First-principles data

Q: What does r²SCAN give for Au3Li7 [C2/m, no. 12]?
A: The enthalpy of formation is -0.41 eV per atom.

Task: estimate the vdW-DF2 result for Re3Se2Te4 [P-6m2] (remark: doubtful: it includes the strain energy of another functional's geometry).
Answer: enthalpy of formation 0.29 eV per atom

Q: What does HSE give for Fe2Ni2OsIr7 [Cmm2, no. 35] (remark: doubtful)?
A: The enthalpy of formation is -0.05 eV per atom.

Task: estimate the r²SCAN result for TaMoCN [P3m1] (P3m1 order with 6% unlike pairs).
Answer: enthalpy of formation -0.58 eV per atom

Task: estimate the r2SCAN+SOC result for CCl3F3Si [C2/m, no. 12] (remark: doubtful: it includes the strain energy of another functional's geometry).
Answer: enthalpy of formation -1.57 eV per atom

Task: estimate the HSE result for Ti3VC2P2 [P-3m1, no. 164] (remark: doubtful: it includes the strain energy of another functional's geometry).
Answer: enthalpy of formation -1.09 eV per atom

Q: What does r²SCAN give for Ag2CuSbS4 [I-42m]?
A: The enthalpy of formation is -0.21 eV per atom.

Task: estimate the PBEsol+D3 result for Cu2HgSiSeS2Te [Cm] (remark: doubtful: it includes the strain energy of another functional's geometry).
Answer: enthalpy of formation -0.29 eV per atom

Task: estimate the HSE result for SrMg2Ti2O7 [P1, no. 1].
Answer: enthalpy of formation -3.10 eV per atom

Task: estimate the rev-vdW-DF2 result for YInCl6 [C2/c, no. 15].
Answer: enthalpy of formation -1.86 eV per atom

Q: What does GGA-PBEsol give for Mo4IrCoSi2 [P-4m2, no. 115]?
A: The enthalpy of formation is -0.11 eV per atom.

Q: What does GGA-PBEsol give for CaVIrGe2 [I-4m2, no. 119]?
A: The enthalpy of formation is -0.52 eV per atom.

Q: What does vdW-DF-cx give for Pb4SnSeTe4 [I4/mmm, no. 139] (remark: doubtful: it includes the strain energy of another functional's geometry)?
A: The enthalpy of formation is -0.37 eV per atom.

Task: estimate the RPA@r2SCAN result for InSbSe2 [C2/m].
Answer: enthalpy of formation -0.39 eV per atom

Task: estimate the rVV10 result for LuFe2CoC [P4/mmm, no. 123] (remark: doubtful: it includes the strain energy of another functional's geometry).
Answer: enthalpy of formation -0.11 eV per atom

Q: What does HSE give for NaLiHgTe2 [I-4m2, no. 119]?
A: The enthalpy of formation is -0.72 eV per atom.

Q: What does HSE give for Ca4BiS2Cl [I4/mmm, no. 139]?
A: The enthalpy of formation is -1.83 eV per atom.

Q: What does r2SCAN+rVV10 give for BaSrTl4S4 [P2/m, no. 10]?
A: The enthalpy of formation is -1.28 eV per atom.

Task: estimate the optB88-vdW result for Sr2Cu2GaGe3 [Amm2, no. 38].
Answer: enthalpy of formation -0.42 eV per atom

Q: What does GGA-PBEsol give for Cr2NbVO8 [P2/m]?
A: The enthalpy of formation is -2.34 eV per atom.

Task: estimate the HSE result for BaSrCoVO6 [F-43m, no. 216] (remark: doubtful: it includes the strain energy of another functional's geometry).
Answer: enthalpy of formation -2.39 eV per atom

Task: estimate the r²SCAN result for InAl4P4Sb [R3m, no. 160].
Answer: enthalpy of formation -0.53 eV per atom

Task: estimate the OFR2 result for Sc3TaCo4 [P4/mmm, no. 123] (remark: doubtful: it includes the strain energy of another functional's geometry).
Answer: enthalpy of formation -0.29 eV per atom

Task: estimate the PET-OMAD-S (machine-learned potential) result for ZrAuSn [P63mc, no. 186].
Answer: enthalpy of formation -0.54 eV per atom